Calculated properties

Compound & System & Theory & Remark & Result \\
\hline
bare Si(100), with buckled dimers (p(2×2)) & surface Si atom (bonded to 3 Si, and to C of the adsorbate; 0.2 Å below the adsorbate-free surface's top heavy atom) beside reacted GaEt3 (split into C4H10Ga (on Si) and C2H5 (on Si)), coverage 0.85 per nm² & HSE06 ΔSCF on r²SCAN+rVV10 geometries & its lab check passed, but had no case like this; other products may be lower & core-level Si 2p3/2 binding energy (from the vacuum level of the adsorbate-free surface, calibrated to one measured line) 104.67 eV; core-level Si 2p3/2 binding-energy shift (relative to the substrate's own line) 0.38 eV \\
dried a-SiO$_{2}$ slab with a free OH coverage of 1.4 nm⁻² and strained Si exposed at the surface & surface Si atom (bonded to 3 O, and to O of the adsorbate; 1.5 Å below the adsorbate-free surface's top heavy atom) beside reacted hexafluoroacetylacetone (enol) (split into C5HF6O2 (on Si) and H (on O)), adsorbed at an areal density of 0.69/nm² & HSE06 ΔSCF on r²SCAN+rVV10 geometries & its lab check passed, but had no case like this; one small patch, and a learned potential made the glass; the surface is metastable, as it has a lower form; other products may be lower & core-level Si 2p3/2 binding energy (from the vacuum level of the adsorbate-free surface, calibrated to one measured line) 109.29 eV; core-level Si 2p3/2 binding-energy shift (relative to the substrate's own line) 0.44 eV \\
bare CoSi2(111), ending in a Si-Co-Si trilayer & surface Si atom (bonded to 2 Co and Si, and to C of the adsorbate; 0.1 Å above the adsorbate-free surface's top heavy atom) beside reacted CF (split into C (on Si) and F (on Si)), coverage 0.91 per nm² & PBEsol ΔSCF on r²SCAN+rVV10 geometries & its lab check passed, but had no case like this; other products may be lower & core-level Si 2p3/2 binding energy (from the Fermi level, calibrated to one measured line) 99.37 eV; core-level Si 2p3/2 binding-energy shift (relative to the substrate's own line) -0.21 eV \\
bare (001) surface of C54-TiSi$_{2}$ & surface Si atom (bonded to 2 Si and 4 Ti, and to W of the adsorbate; 0.2 Å below the adsorbate-free surface's top heavy atom; one of 2 alike) beside intact adsorbed WF6, adsorbed at an areal density of 0.64/nm² & r²SCAN ΔSCF on r²SCAN+rVV10 geometries & its lab check passed, but had no case like this; the thin slab distorts; the surface is metastable, as it has a lower form; at best metastable, as a reacted form is lower & core-level Si 2p3/2 binding energy (from the Fermi level, calibrated to one measured line) 98.95 eV; core-level Si 2p3/2 binding-energy shift (relative to the substrate's own line) -0.02 eV; initial-state part of the Si 2p3/2 shift (relative to the substrate's own line) 0.00 eV; final-state (screening) part of the Si 2p3/2 shift (relative to the substrate's own line) -0.02 eV \\
clean (010)-oriented NiSi surface (Pnma convention, b shorter than a and c) & Si atom (bonded to 2 H and I, and to Si of the surface) of intact adsorbed SiH2I2, adsorbed at an areal density of 0.89/nm² & PBEsol ΔSCF on r²SCAN+rVV10 geometries & its lab check passed, but had no case like this; the thin slab distorts; the surface is metastable, as it has a lower form; partly dissociated, with a bond stretched by over 18%; at best metastable, as a reacted form is lower & core-level Si 2p3/2 binding energy (from the Fermi level, calibrated to one measured line) 100.42 eV; core-level Si 2p3/2 binding-energy shift (relative to the substrate's own line) 0.66 eV \\